Computed values

According to r2SCAN meta-GGA, rhombohedral MnCo$_4$Te$_6$ in R-3 (-3% biaxial (0001) strain at constant perpendicular cell length) (remark: not the ground state) has a density of states within about 0.4 eV of the Fermi level of 0.365 states/eV per atom, a spin polarisation near the Fermi level of 53.90 % and a largest spin moment on one atom of 3.996 μB.